Calculated properties

Formula; Symmetry; Theory; Result
YbFeON; Pca21; DFT-r2SCAN; "magnitude of the Yb spin magnetic moment with spin-orbit coupling 0.21 μ_B; magnitude of the Fe spin magnetic moment with spin-orbit coupling 3.11 μ_B"
Ca4AuSn3; P4/mmm; DFT-r2SCAN; "interband imaginary permittivity ε″ at 0.5 eV 50; interband imaginary permittivity ε″ at 0.75 eV 26; interband imaginary permittivity ε″ at 1 eV 23; interband imaginary permittivity ε″ at 1.25 eV 19; interband imaginary permittivity ε″ at 1.5 eV 13; interband imaginary permittivity ε″ at 2 eV 10"
Ni3PtGa3Al; R3; DFT-r2SCAN; compression modulus 172 GPa
BaErMn2O5; P4/nmm; r2SCAN+U; compression modulus 133 GPa
La2PdAl3; P63/mmc; DFT-r2SCAN; "interband imaginary permittivity ε″ at 3 eV 12; interband imaginary permittivity ε″ at 5 eV 8.4"
Ag2PbO2; C2/c; DFT-r2SCAN; "modulus of rigidity 16.1 GPa; Young's modulus E 43.4 GPa; Poisson ratio 0.35; calculated density 8.55 g/cm3; bulk modulus 41.4 GPa; elastic anisotropy (universal index) 1.4"
BiNiPuO6; P-31c; r2SCAN+U; effective mass of electrons 3.20 m₀
La7Fe4C9; C2/m; DFT-r2SCAN; "La 5d electron count per atom (filled states) 2.0; occupied La 5d band center relative to the Fermi level -2.74 eV; La 4f electron count per atom (filled states) 0.2; occupied La 4f band center relative to the Fermi level -2.13 eV; Fe 3d electron count per atom (filled states) 6.7; occupied Fe 3d band center relative to the Fermi level -2.62 eV"
Rb2(NH3)2C2; C2/m; DFT-r2SCAN; "energy above the hull (EAH) 188 meV/atom; cohesive energy Ec 3.55 eV per atom; calculated density 2.53 g/cm3"
K2Hf(BO3)2; R-3m; DFT-HSE06; "calculated min. direct gap 5.84 eV; bandgap calculated with spin–orbit coupling (SOC) 5.83 eV; calculated minimum direct band gap with spin-orbit coupling 5.83 eV"
HfZrCo2Zn; Imm2; DFT-r2SCAN; ρλ along the worst axis 29.8 ×10⁻¹⁶ Ω m²
Cr2BrCl3; Pm; r2SCAN+U+rVV10; "effective mass of electrons in the layer plane 1.7 m₀; m*_DOS (electrons) 4.0 m₀; effective density of states for electrons at T = 300 K 2e+20 cm⁻³; E(next same-spin CB) − E(lowest CB) 0.03 eV; effective mass of holes 3.7 m₀; in-plane hole effective mass m*h,∥ 3.4 m₀"